DFT results

## Sc$_3$In$_2$N$_5$ (space group C2/m)
SevenNet-0 (machine-learned potential) results
VRH shear modulus G: 92.30 GPa
aggregate Young's modulus Y (VRH): 237.0 GPa
Hill-averaged Poisson ratio: 0.284
longitudinal wave velocity of the polycrystalline aggregate: 7.155 km s⁻¹
aggregate shear-wave velocity V$_S$: 3.933 km s⁻¹
Debye characteristic temperature from elastic data: 568.6 K

## InGaO$_3$ (space group R3c)
MACE-MPA-0 (machine-learned potential) results
formation energy per atom: -1.8 eV per atom

## Ta$_3$NbAs$_4$O$_{20}$ (space group Pm)
SevenNet-0+D3(BJ) (machine-learned potential) results
maximum phonon frequency at Γ (simulation cell): 1060 cm^-1
ΔE$_{mix}$ vs. Pnma TaAsO$_5$ and Pnma NbAsO$_5$: 0.069 meV/atom

## rhombohedral BiI$_3$ (space group R$\bar{3}$), isolated sheet, 1 layer
PBE0@PBE results
CBM depth below vacuum: 3.4 eV

## Ga2Te3 (space group Cc)
PET-OMAD-S (machine-learned potential) results
formation energy per atom: -0.3 eV per atom
experiment: Ga2Te3 (α, F-43m): formation enthalpy = -239 kJ/mol, or -0.495 eV/atom

## SiO$_2$ (space group Cc)
HSE06@PBE results
calculated bandgap: 7.4 eV
experiment: SiO2 (α-quartz, P3121): band gap = 8.9 eV

## Cu2NiSn (space group Ama2), (100) surface, 6.5 Å film
PBE results
remark: doubtful
electronic density of states near the Fermi level (within about 0.2 eV): 0.594 states/eV per atom

## SiGe (space group P1), neutral Si vacancy (site 4 of 5), 30-atom cell, Si-rich
SevenNet-l3i5 (machine-learned potential) results
defect formation enthalpy ΔH$_f$: 1.9 eV

## GaAlS$_3$ (space group Cm)
PBEsol results
average distance d$_{avg}$ from Ga to the 4 nearest atoms: 2.367 Å

## alpha-PbO2-type TiO$_2$(100), 9.1 Å film
MACE-MPA-0 (machine-learned potential) results
E$_{surf}$: 1.0 J m⁻²
experiment: TiO2 (rutile, P42/mnm): mean surface energy = 2.2 J/m² (calorimetry)

## ZnTe (space group I$\bar{4}$m2), I$_{\mathrm{Te}}$, under -1.2% of biaxial strain in the (001) plane, 6.25% I
PBE results
calculated largest energy gap near the Fermi level: 1.020 eV
calculated highest occupied to lowest unoccupied eigenvalue gap: 0.000 eV
experiment: undoped ZnTe (F-43m): band gap = 2.26 eV (bulk)

## HfPtGe$_2$(100) (space group Pmn2$_1$), 7.6 Å film
optB86b-vdW results
electronic density of states near the Fermi level (within about 0.2 eV): 0.563 states/eV per atom

## Ga$_6$PAs$_5$ (space group P3m1), neutral Va$_{\mathrm{As}}$ (site 5 of 5), 36-atom cell, from the pure elements
SevenNet-l3i5+D3(BJ) (machine-learned potential) results
defect formation enthalpy ΔH$_f$: 2.6 eV

## In2CS (space group P3m1)
MACE-MPA-0 (machine-learned potential) results
VRH shear modulus G: 18.24 GPa
aggregate Young's modulus Y (VRH): 47.71 GPa
C$_{11}$: 86.37 GPa
C$_{12}$: 34.37 GPa
C$_{13}$: 15.17 GPa
C$_{33}$: 75.42 GPa

## InAlGa2P4 (space group Cm), (010) surface, 4.0 Å film
PBEsol results
calculated bandgap: 2.0 eV

## LiH (space group Fm-3m), (001) surface, 10.1 Å film
revPBE results
remark: doubtful: it includes the strain energy of another functional's geometry
E$_{surf}$: 0.2 J m⁻²